r2SCAN-D4//ωB97X-D3(BJ) predicts that the gas-phase dissociative ionization e⁻ + MoOCl(OtBu) → MoO(OtBu) + Cl⁺ + 2 e⁻ (remark: not checked against measurements) has an E_th (thermochemical, 0 K) of 17.41 eV.
ωB97M-V//ωB97X-D3(BJ) gives the ReO3 + Br⁻ channel of DEA to gaseous ReO3Br (remark: not checked against measurements) an E_th (thermochemical, 0 K) of 0.17 eV.
CCSD(T)//ωB97X-D3(BJ) predicts that electron ionization of gaseous C4H2 with neutral loss of CHCC to leave CH⁺ and 2 free electrons (parent molecule: butadiyne) has an E_th (thermochemical, 0 K) of 19.32 eV.
B2GP-PLYP-D3(BJ)//ωB97X-D3(BJ) gives the gas-phase dissociative ionization e⁻ + AlMeCl → AlMe + Cl⁺ + 2 e⁻ (remark: not checked against measurements) an E_th (thermochemical, 0 K) of 16.51 eV.
ωB97M-V//ωB97X-D3(BJ) predicts that the gas-phase dissociative ionization e⁻ + HNEt2 → NHEt⁺ (rearranged) + C2H5 + 2 e⁻ (parent molecule: diethylamine) has an E_th (thermochemical, 0 K) of 8.72 eV.
B2GP-PLYP-D3(BJ)//ωB97X-D3(BJ) gives the gas-phase dissociative electron attachment e⁻ + Mn(O2CH)2 → Mn(O2CH)⁻ + O2CH (remark: not checked against measurements) an E_th (thermochemical, 0 K) of 4.15 eV.
PBE0-D3(BJ)//ωB97X-D3(BJ) gives the gas-phase ion-pair formation e⁻ + AlMe(hfac) → AlMe⁺ + hfac⁻ + e⁻ (hfac: hexafluoroacetylacetonato) (remark: not checked against measurements) an E_th (thermochemical, 0 K) of 8.96 eV.
PBE0-D3(BJ)//ωB97X-D3(BJ) predicts that the gas-phase dissociative ionization e⁻ + ZnMe(NCO) → ZnMe + NCO⁺ + 2 e⁻ (remark: not checked against measurements) has an E_th (thermochemical, 0 K) of 16.25 eV.
PBE0-D3(BJ)//ωB97X-D3(BJ) predicts that the gas-phase ion-pair formation e⁻ + Mo(C2H4)(CO)3 → Mo(C2H4)(CO)2⁻ + CO⁺ + e⁻ (remark: not checked against measurements) has an E_th (thermochemical, 0 K) of 14.96 eV.
r2SCAN-D4//ωB97X-D3(BJ) gives the gas-phase ion-pair formation e⁻ + GaMe2(SiMe3) → GaMe2⁺ + SiMe3⁻ + e⁻ (remark: not checked against measurements) an E_th (thermochemical, 0 K) of 8.06 eV.
CCSD(T)//ωB97X-D3(BJ) predicts that electron-impact ion-pair formation from gas-phase InHI giving InI⁺ and H⁻ (remark: not checked against measurements) has an E_th (thermochemical, 0 K) of 8.87 eV.
ωB97M-V//ωB97X-D3(BJ) predicts that the gas-phase dissociative electron attachment e⁻ + SnCl4(PMe3) → SnCl4⁻ + PMe3 (remark: not checked against measurements) has an E_th (thermochemical, 0 K) of -1.57 eV.
B2GP-PLYP-D3(BJ)//ωB97X-D3(BJ) predicts that the gas-phase dissociative ionization e⁻ + AlH(NMe2) → AlH + NMe2⁺ + 2 e⁻ (remark: not checked against measurements; a ground state's spin is unsure; the ion is taken intact, though it has a lower isomer) has an E_th (thermochemical, 0 K) of 11.37 eV.
PBE0-D3(BJ)//ωB97X-D3(BJ) predicts that dissociative electron attachment to gas-phase Co(O2CH)2 forming O2CH⁻ and Co(O2CH) (remark: not checked against measurements) has an E_th (thermochemical, 0 K) of 1.40 eV.
CCSD(T)//ωB97X-D3(BJ) gives the gas-phase dissociative electron attachment e⁻ + InMe2(CF3) → InMe(CF3) + CH3⁻ (remark: not checked against measurements) an E_th (thermochemical, 0 K) of 2.68 eV.
PBE0-D3(BJ)//ωB97X-D3(BJ) gives the gas-phase dissociative electron attachment e⁻ + Si2HCl5 → Si(SiCl3)Cl2⁻ + H (parent molecule: pentachlorodisilane) (remark: not checked against measurements) an E_th (thermochemical, 0 K) of 0.52 eV.
r2SCAN-D4//ωB97X-D3(BJ) gives the gas-phase dissociative ionization e⁻ + ZnCl(NEtMe) → Zn(NEtMe) + Cl⁺ + 2 e⁻ (remark: not checked against measurements) an E_th (thermochemical, 0 K) of 17.62 eV.
r2SCAN-D4//ωB97X-D3(BJ) gives the gas-phase ion-pair formation e⁻ + HC3N → NCC⁻ + CH⁺ + e⁻ (parent molecule: cyanoacetylene) (remark: not checked against measurements) an E_th (thermochemical, 0 K) of 17.19 eV.
ωB97M-V//ωB97X-D3(BJ) predicts that the gas-phase dissociative electron attachment e⁻ + SiMe(NC4H8) → Si(NC4H8)⁻ + CH3 (ligand: pyrrolidino) (remark: not checked against measurements; a ground state's spin is unsure) has an E_th (thermochemical, 0 K) of 3.09 eV.
r2SCAN-D4//ωB97X-D3(BJ) predicts that the gas-phase ion-pair formation e⁻ + TaCl3(OtBu) → TaCl3⁻ + OtBu⁺ (rearranged) + e⁻ (remark: not checked against measurements; a ground state's spin is unsure) has an E_th (thermochemical, 0 K) of 9.28 eV.
ωB97M-V//ωB97X-D3(BJ) gives the fragmentation of gaseous Si(OH) into Si⁻ and OH upon electron attachment (remark: not checked against measurements) an E_th (thermochemical, 0 K) of 3.82 eV.
PBE0-D3(BJ)//ωB97X-D3(BJ) predicts that the gas-phase ion-pair formation e⁻ + Ta(NtBu)(NH2)2 → Ta(NtBu)(NH2)⁺ + NH2⁻ + e⁻ (remark: not checked against measurements) has an E_th (thermochemical, 0 K) of 10.13 eV.
r2SCAN-D4//ωB97X-D3(BJ) predicts that electron-impact ion-pair formation from gas-phase W(CF3)Cl5 giving W(CF3)Cl4⁺ and Cl⁻ (remark: not checked against measurements) has an E_th (thermochemical, 0 K) of 7.07 eV.
B2GP-PLYP-D3(BJ)//ωB97X-D3(BJ) gives electron-impact ion-pair formation from gas-phase GeH3Cl giving GeH2Cl⁺ and H⁻ (remark: not checked against measurements) an E_th (thermochemical, 0 K) of 10.88 eV.
B2GP-PLYP-D3(BJ)//ωB97X-D3(BJ) gives the gas-phase electron-impact dissociative ionization Te(SH) + e⁻ → SH⁺ + Te + 2e⁻ (remark: not checked against measurements) an E_th (thermochemical, 0 K) of 12.52 eV.
CCSD(T)//ωB97X-D3(BJ) predicts that the gas-phase dissociative electron attachment e⁻ + CBr3I → CBr2I⁻ + Br (remark: not checked against measurements) has an E_th (thermochemical, 0 K) of -0.19 eV.
CCSD(T)//ωB97X-D3(BJ) gives the gas-phase dissociative electron attachment e⁻ + BMe(OEt) → BMe + OEt⁻ (remark: not checked against measurements) an E_th (thermochemical, 0 K) of 2.94 eV.
ωB97M-V//ωB97X-D3(BJ) predicts that the reaction VO(NH2)2(g) + e⁻ → V(NH2)2⁻(g) + O(g) (remark: not checked against measurements; unsure, as CCSD(T) disagrees; a ground state's spin is unsure) has an E_th (thermochemical, 0 K) of 6.15 eV.
r2SCAN-D4//ωB97X-D3(BJ) predicts that the gas-phase dissociative electron attachment e⁻ + InMe(OSiMe3) → InMe + OSiMe3⁻ (remark: not checked against measurements) has an E_th (thermochemical, 0 K) of -0.05 eV.
PBE0-D3(BJ)//ωB97X-D3(BJ) gives the gas-phase dissociative ionization e⁻ + BMe(OH)2 → B(OH)2⁺ + CH3 + 2 e⁻ (remark: not checked against measurements) an E_th (thermochemical, 0 K) of 11.22 eV.
B2GP-PLYP-D3(BJ)//ωB97X-D3(BJ) gives the gas-phase ion-pair formation e⁻ + SnMe(OMe) → SnMe⁺ + OCH3⁻ + e⁻ (remark: not checked against measurements) an E_th (thermochemical, 0 K) of 8.64 eV.
PBE0-D3(BJ)//ωB97X-D3(BJ) gives the gas-phase dissociative ionization e⁻ + NiCl2(cod) → NiCl(cod)⁺ + Cl + 2 e⁻ (cod: 1,5-cyclooctadiene) (remark: not checked against measurements; a ground state's spin is unsure) an E_th (thermochemical, 0 K) of 9.99 eV.